1. C20H14O2 (space group P-1, triclinic), O vacancy, at the chemical potentials of the host's decomposition phases: r2SCAN+rVV10 with HSE06 band edges formation energy E_f of the defect with charge +2 for a Fermi level at the top of the valence band 1.45 eV, formation energy E_f of the defect with charge +1 for a Fermi level at the top of the valence band 0.78 eV, formation energy E_f of the defect with charge 0 for a Fermi level at the top of the valence band 1.97 eV